baddeleyite (ZrO2), complex formed by Y incorporated on the Zr sublattice and Al incorporated on the Zr sublattice, charge -2, atom: Y with 7 O at 2.17 to 2.43 Å, part of the defect; r2SCAN; ground-state Bader charge of Y: 2.23 e